First-principles data

crystal, symmetry, case, method, remark, result
ordered In0.75Ga0.25As0.75Sb0.25, No. 25, -, r²SCAN, -, volume 28.5 Å³ per atom
Br2Cl2CsOTa, No. 5, -, PBEsol, -, formation energy from the elements -1.83 eV/atom
cubic double perovskite strontium aluminum tantalate, -, "+2.4% uniaxial strain along [001], other dimensions held", BEEF-vdW, -, theoretical smallest valence-to-conduction band gap at the same k-point 3.564 eV
BrF3PdRb2, No. 38, -, LDA, -, volume 20.1 Å³ per atom
HgLi2Se2SiTe2, No. 42, +1.2% shear strain between [010] and [100], DSH+SOC, -, theoretical band-gap energy 1.62 eV
ordered Sc0.5In0.25Al0.25N, No. 166, +1% uniaxial strain along [0001], PBEsol, -, lattice constant a 3.136 Å; lattice parameter c 30.64 Å; ρ 5.493 g/cm3; average nearest-neighbor distance ⟨d_NN⟩ 2.191 Å; shortest Al–neighbor distance in the first coordination shell 2.137 Å; largest Al–ligand distance in the first coordination shell 2.137 Å
Sr2CdO3, Imm2, -, HSE06, -, effective mass of electrons 0.34 m_e
Ag3AuSeTe, No. 8, -, rVV10, -, hole effective mass (harmonic mean over directions) 0.326 m_e; maximum phonon frequency at Γ (simulation cell) 206.7 cm-1
AgPtW2, No. 38, -, vdW-DF3-opt2, doubtful: it includes the strain energy of another functional's geometry, formation energy from the elements 0.33 eV/atom
BeNaP, No. 187, -, LDA, -, hole effective mass (harmonic mean over directions) 0.566 m_e; polycrystalline shear modulus in the Voigt-Reuss-Hill approximation 36.82 GPa; VRH Young's modulus 91.02 GPa; c11 189.4 GPa; c12 44.39 GPa
kesterite BeCu2Se4Sn, -, -, LDA, -, volume 20.5 Å³ per atom
ceria (cerium(IV) oxide), No. 225, "+2% biaxial strain in the (001) plane, other dimensions held", r²SCAN, -, E_strain 13.56 meV atom⁻¹; average in-plane stress (tensile positive) 8.590 GPa